amorphous InGaZnO$_4$ (a-InGaZnO$_4$), O atom (neighbours Ga at 1.90 Å (which has 4 O), Zn at 2.05 Å (4 O), In at 2.16 Å (5 O), In at 2.30 Å (6 O)), non-defective cell, melt-quench realization 3 / LAK ΔSCF on r²SCAN geometries (remark: not checked against measurements; a learned potential made the glass) / O 1s core-level binding energy shift relative to the O average in the defect-free film 0.29 eV
W [Im$\bar{3}$m, #229], substitutional bismuth dopant (BiW) / LAK + defect scattering theory (remark: spin-orbit coupling would change it) / residual resistivity per atomic percent in the dilute limit 12.2 μΩ cm per at.%
the gas-phase dissociation RuF(CO)4 → RuF(CO)3 + CO / B2GP-PLYP-D3(BJ)//ωB97X-D3(BJ) (remark: not checked against measurements) / dissociation energy at 0 K 1.08 eV
reaction Rh(EtCp)* → Rh(cyclo[C(CHCH3)CHCHCHCH])* + H* on Rh(111) / optB88-vdW//rev-vdW-DF2 (remark: this method puts whole depositions too far uphill) / ΔE of reaction with adsorbates at infinite separation -0.08 eV
lanthanum-doped zinc blende GaN, 8.33 at.% on the cation sublattice, 0 GPa, Ga$_{44}$La$_4$N$_{48}$ quasirandom supercell, single configuration / r²SCAN+rVV10 / effective coordination number around Ga 4.0 / mean bond distance of Ga to its bonded neighbours 1.956 Å / effective coordination number around La 4.0 / mean bond distance of La to its bonded neighbours 2.325 Å / effective coordination number around N 3.8 / mean bond distance of N to its bonded neighbours 1.961 Å
bare Mo(110), reaction SiMe3(OMe) → SiMe3* + OMe* (SiMe3(OMe) = methoxytrimethylsilane), 1.12 nm² cell / RPBE//r²SCAN+rVV10 (remark: not checked against measurements) / ΔE$_r$ for forming the adsorbed products from the non-interacting reactants, with the surface annealed -0.30 eV
CsCl-type AlRu, palladium substituting for aluminum (PdAl) / PBEsol (remark: not checked against measurements) / formation energy relative to the unstrained crystal at -1.5% hydrostatic volume strain 51 meV / formation energy relative to the unstrained crystal at +1.5% hydrostatic volume strain -46 meV / change in defect formation energy at -2% biaxial strain in the (001) plane 56 meV / change in defect formation energy at +2% biaxial strain in the (001) plane -77 meV / formation energy change ΔE$_{form}$ (uniaxial stress ∥ [100], -1% strain) 10 meV / formation energy change ΔE$_{form}$ (uniaxial stress ∥ [100], +1% strain) -13 meV
gas-phase EI fragmentation pathway SiHCl$_2$ + e⁻ → SiCl$_2$ + H⁺ + 2e⁻ / r²SCAN-D4//ωB97X-D3(BJ) (remark: not checked against measurements) / 0 K thermochemical limit for the reaction 15.82 eV